First-principles data

Hg3SSe2 (No. 156), -2% strain applied along the [0001] axis; r2SCAN meta-GGA; computed band gap: 0.00 eV
CoNi2Sb8 (No. 2); MACE-MPA-0 (machine-learned potential); energy of formation: -0.05 eV per atom
Ag9Cu (No. 47); HSE06 hybrid DFT; volume: 17.2 Å³ per atom
RbHg2ScTe4 (I222), +1.5% shear strain between [010] and [100]; HSE06 hybrid DFT; computed smallest direct gap: 2.369 eV; hole mass (harmonic mean over directions): 1.339 m_e; energy relative to the unstrained cell: -0.169 meV/atom; shear stress: 0.135 GPa
NiCo3Ge3Si (R3), -2.4% biaxial strain in the (10-10) plane; r²SCAN+rVV10; density of states within about 0.2 eV of the Fermi level: 0.394 states/eV per atom; energy relative to the unstrained cell: 15.43 meV/atom; mean in-plane stress, positive in tension: -9.134 GPa
NaMg2AlSe4 (I-42m); DFT (PBEsol); volume: 26.1 Å³ per atom
Cd2Mg2SeTe3 (P3m1); r2SCAN meta-GGA; computed band gap: 1.73 eV
Au2NbSe (R-3m); HISS; volume: 20.3 Å³ per atom
CsAgSe (No. 63); PET-MAD-S 1.6+D3(BJ) (machine-learned potential); volume: 38.8 Å³ per atom
LiSc2OsO6 (P21/c), +0.5% biaxial strain in the (001) plane; evGW0@r²SCAN; computed band gap: 2.17 eV
YGaI2Cl2 (No. 2), -1% (001) biaxial strain; HSE06 hybrid DFT; computed smallest direct gap: 2.459 eV; hole mass (harmonic mean over directions): 0.744 m_e
Pb2Hf2ZrO8 (No. 12), at 20 GPa; MGGAC; median energy of the optical transitions: 8.088 eV